Simulation summary

HSE06 on r²SCAN geometries gives an H atom (neighbours Zn at 1.69 Å (which has 3 O), Zn at 1.72 Å (2 O); nearest O at 2.60 and 2.63 Å) at an O vacancy holding one H (charge -1; as H on metal; the missing O was bonded to 1 Ga and 3 Zn; nearest metals Zn at 1.5 Å, Ga at 1.7 Å, Zn at 2.0 Å, Zn at 2.3 Å and Ga at 3.5 Å) in amorphous In-Ga-Zn oxide (In:Ga:Zn = 1:3:6) (remark: such values missed their lab check, which had only other elements; a learned potential made the glass; metals trap two of the electrons, and in HSE06 such forms are almost never as stable as charge +1) a C_Q(²H) of 0.055 MHz and an electric field gradient asymmetry parameter of 0.36.

HSE06 on r²SCAN geometries predicts that an H atom (neighbours In at 1.76 Å (which has 4 O), In at 2.44 Å (5 O); nearest O at 2.39 and 2.53 Å) at an O vacancy with one H 4.2 Å away (charge +1; as H on metal; the missing O was bonded to 3 In and 1 Zn; the metals nearest to the vacant site are In at 2.0 Å, In at 2.3 Å, In at 2.5 Å, Zn at 2.6 Å and Zn at 2.6 Å) in amorphous indium zinc oxide with an atomic In:Zn ratio of 1:1 (remark: such values missed their lab check, which had only other elements; a learned potential made the glass) has a C_Q(²H) of 0.059 MHz and an electric field gradient asymmetry parameter of 0.07.

LAK on r²SCAN geometries predicts that an H atom (neighbours Zn at 1.67 Å (which has 3 O), Zn at 1.74 Å (4 O), Zn at 2.22 Å (4 O); nearest O at 2.41 and 2.65 Å) at interstitial H (charge -1; as H on metal; nearest metals Zn at 1.7 Å, Zn at 1.7 Å, Zn at 2.2 Å, Zn at 2.8 Å and Zn at 3.4 Å) in amorphous Ga-Zn oxide (Ga:Zn = 1:5) (remark: such values missed their lab check, which had only other elements; a learned potential made the glass; usually not the lowest form at this charge) has a C_Q(²H) of 0.053 MHz and an electric field gradient asymmetry parameter of 0.26.

HSE06 on r²SCAN geometries gives an H atom (of a hydroxyl; nearest O at 0.969 and 2.25 Å; its O has Ga at 1.88 Å (which has 4 O), In at 2.18 Å (6 O)) at interstitial H (charge +1; as a hydroxyl; nearest metals Ga at 2.4 Å, In at 2.6 Å, Zn at 2.7 Å, Ga at 2.9 Å and Zn at 3.4 Å) in amorphous InGaZnO4 of low density (5.24 g/cm³) (remark: such values missed their lab check, which had only other elements; a learned potential made the glass) a C_Q(²H) of 0.289 MHz and an electric field gradient asymmetry parameter of 0.06.

HSE06 on r²SCAN geometries predicts that an H atom (of a hydroxyl; nearest O at 0.987 and 2.39 Å; its O has In at 2.23 Å (which has 5 O), In at 2.24 Å (6 O), In at 2.27 Å (6 O); H at 1.62 Å) at two interstitial H from a split H2 (charge 0; as one H on metal and a hydroxyl; the metals nearest to either H are In at 1.8 Å, In at 2.6 Å, In at 2.6 Å, In at 2.6 Å and In at 2.7 Å) in amorphous indium gallium zinc oxide with an atomic ratio of In:Ga:Zn = 4:1:1 (remark: such values missed their lab check, which had only other elements; a learned potential made the glass) has a C_Q(²H) of 0.242 MHz and an electric field gradient asymmetry parameter of 0.05.

HSE06 on r²SCAN geometries predicts that an H atom (neighbours Zn at 1.71 Å (which has 3 O), Zn at 1.73 Å (3 O), Zn at 2.08 Å (4 O); nearest O at 2.72 and 2.88 Å) at an O vacancy holding one H (charge -1; as H on metal; the missing O was bonded to 4 Zn; nearest metals Zn at 1.8 Å, Zn at 1.9 Å, Zn at 2.1 Å, Zn at 2.1 Å and Ga at 3.5 Å) in amorphous indium gallium zinc oxide with an atomic ratio of In:Ga:Zn = 5:1:6 (remark: such values missed their lab check, which had only other elements; a learned potential made the glass; it may ionize in a larger cell; metals trap two of the electrons, and in HSE06 such forms are almost never as stable as charge +1; the sign means little, as η is near 1) has a C_Q(²H) of -0.043 MHz and an electric field gradient asymmetry parameter of 0.94.

HSE06 on r²SCAN geometries gives an H atom (neighbours Ga at 1.63 Å (which has 3 O), Zn at 1.92 Å (3 O); nearest O at 2.82 and 2.86 Å) at an O vacancy holding one H (charge +1; as H on metal; the missing O was bonded to 2 Ga and 1 Zn; nearest metals Ga at 1.8 Å, Zn at 2.2 Å, Ga at 2.9 Å, Zn at 3.1 Å and Zn at 3.2 Å) in amorphous indium gallium zinc oxide with an atomic ratio of In:Ga:Zn = 1:1:2 (remark: such values missed their lab check, which had only other elements; a learned potential made the glass; includes a lasting rearrangement of the glass) a C_Q(²H) of 0.074 MHz and an electric field gradient asymmetry parameter of 0.12.

DFT (r2SCAN) gives an H atom (neighbours Ga at 1.74 Å (which has 4 O), In at 1.92 Å (5 O); nearest O at 2.59 and 2.65 Å) at an O vacancy holding one H (charge +1; as H on metal; the missing O was bonded to 2 In and 2 Ga; nearest metals In at 2.1 Å, Ga at 2.2 Å, Ga at 2.4 Å, In at 2.5 Å and Zn at 2.9 Å) in amorphous indium gallium zinc oxide with an atomic ratio of In:Ga:Zn = 2:3:1 (remark: such values missed their lab check, which had only other elements; a learned potential made the glass) a C_Q(²H) of 0.048 MHz and an electric field gradient asymmetry parameter of 0.52.

HSE06 on r²SCAN geometries gives an H atom (neighbours Ga at 1.56 Å (which has 3 O); nearest O at 2.43 and 2.48 Å) at an O vacancy holding one H (charge +1; as H on metal; the missing O was bonded to 3 Ga; nearest metals Ga at 1.7 Å, Ga at 2.3 Å, Ga at 2.5 Å, Ga at 2.9 Å and Ga at 3.3 Å) in amorphous gallium zinc oxide with an atomic Ga:Zn ratio of 5:1 (remark: such values missed their lab check, which had only other elements; a learned potential made the glass) a C_Q(²H) of 0.076 MHz and an electric field gradient asymmetry parameter of 0.18.

DFT (r2SCAN) predicts that an H atom (neighbours Ga at 1.65 Å (which has 4 O), In at 1.94 Å (5 O); nearest O at 2.35 and 2.48 Å; H at 2.05 Å) at an O vacancy holding two H (charge 0; as two H on metals; the missing O was bonded to 2 In and 2 Ga; nearest metals Ga at 2.2 Å, Ga at 2.2 Å, In at 2.3 Å, In at 2.8 Å and In at 3.4 Å) in amorphous indium gallium oxide with an atomic In:Ga ratio of 1:1 (remark: such values missed their lab check, which had only other elements; a learned potential made the glass) has a C_Q(²H) of 0.050 MHz and an electric field gradient asymmetry parameter of 0.85.

LAK on r²SCAN geometries gives an H atom (neighbours Zn at 1.66 Å (which has 3 O), In at 2.03 Å (5 O), In at 2.20 Å (5 O); nearest O at 2.76 and 2.79 Å) at an O vacancy holding one H (charge +1; as H on metal; the missing O was bonded to 2 In and 2 Zn; nearest metals Zn at 1.8 Å, In at 2.2 Å, In at 2.2 Å, Zn at 2.9 Å and Zn at 3.5 Å) in amorphous In-Ga-Zn oxide (In:Ga:Zn = 5:1:3) (remark: such values missed their lab check, which had only other elements; a learned potential made the glass) a C_Q(²H) of 0.052 MHz and an electric field gradient asymmetry parameter of 0.67.

DFT (r2SCAN) gives an H atom (neighbours Ga at 1.58 Å (which has 3 O), Ga at 1.93 Å (4 O); nearest O at 2.52 and 2.67 Å) at an O vacancy holding one H (charge -1; as H on metal; the missing O was bonded to 1 In and 2 Ga; nearest metals Ga at 1.8 Å, Ga at 2.0 Å, In at 2.5 Å, Zn at 3.3 Å and Ga at 3.4 Å) in amorphous indium gallium zinc oxide with an atomic ratio of In:Ga:Zn = 1:4:1 (remark: such values missed their lab check, which had only other elements; a learned potential made the glass; it may ionize in a larger cell; metals trap two of the electrons, and in HSE06 such forms are almost never as stable as charge +1) a C_Q(²H) of 0.090 MHz and an electric field gradient asymmetry parameter of 0.09.

LAK on r²SCAN geometries gives an H atom (of a hydroxyl; nearest O at 0.974 and 2.13 Å; its O has Zn at 2.07 Å (which has 4 O), In at 2.22 Å (6 O), In at 2.35 Å (6 O)) at interstitial H (charge +1; as a hydroxyl; nearest metals Zn at 2.4 Å, In at 2.5 Å, Zn at 2.5 Å, In at 2.6 Å and Zn at 3.0 Å) in amorphous In-Zn oxide (In:Zn = 1:3) (remark: such values missed their lab check, which had only other elements; a learned potential made the glass) a C_Q(²H) of 0.278 MHz and an electric field gradient asymmetry parameter of 0.03.